In8Se5S3, sheet / MACE-MPA-0 (machine-learned potential) / formation energy per atom -0.53 eV/atom
TiZrO4 (I-4m2, tetragonal) / DFT (PBEsol) / ω_max(Γ) of the simulation cell 831.0 cm-1
HfTiSe2Te2 (P2/m), sheet, 1 layer / r2SCAN+rVV10 / theoretical VBM–CBM gap 0.00 eV
alpha-TiNI (Pmmn, orthorhombic), two-dimensional (2D) nanosheet, 2L / PBE+D3(BJ) / average nearest-neighbour interatomic distance 2.273 angstrom / height difference Δz between the highest and lowest atoms 14.66 angstrom / average interlayer spacing 8.892 angstrom
TaSe2, chlorine replacing selenium (ClSe) in a sheet, 12.5% Cl substitution / DFT-LDA (remark: doubtful) / work function φ 5.50 eV
(10-10) Ti2ZrN3 surface (P-3m1, trigonal), 8.0 Å thin film / r2SCAN meta-GGA / near-Fermi-level density of states (DOS, window half-width ≈ 0.2 eV) 0.446 states/eV per atom
Zn3CuNi2 (P4/mmm, tetragonal) / DFT (PBEsol) / mean atomic volume 11.8 A^3/atom
TiSc2SiO7 (Cm, monoclinic) / MACE-MPA-0 (machine-learned potential) / arithmetic mean of the Voigt and Reuss shear moduli 58.26 GPa / VRH-averaged elastic modulus E 153.2 GPa / ω_max(Γ) of the simulation cell 923.6 cm-1 / ΔE_mix vs. C2/m Sc2Si2O7 and C2/m Sc2Ti2O7 11.66 meV/atom